First-principles data

[optB88-vdW on rev-vdW-DF2 geometries] bare Pt(111) substrate, ordered monolayer of the alkyne C10H18 (R-C≡CH → RCC* + ½ H2, R = octyl), surface density 4.28 molecules per nm², 2 in each cell (remark: this kind of calculation missed its lab check; such changes were mostly too negative; noisy by about 0.05 eV): change in work function on coating = -2.46 eV
[BEEF-vdW on rev-vdW-DF2 geometries] bare Al(111) substrate, ordered monolayer of the alkyne C10H18 (R-C≡CH → RCC* + ½ H2, R = octyl), surface density 3.63 molecules per nm², 1 in each cell (remark: this kind of calculation missed its lab check; such changes were mostly too negative; a thicker slab binds a little more weakly): change in work function on coating = -1.17 eV